Task: estimate the MS2 result for Cs2RuI6 in Fm-3m.
Answer: density of states within about 0.2 eV of the Fermi level 0.755 states/eV per atom, spin polarisation near the Fermi level -98.40 % and largest spin moment on one atom 1.393 μB

Q: What does HSEsol+SOC give for TlAlAu2Ti2 in P-4m2?
A: The volume is 19.2 Å³/atom.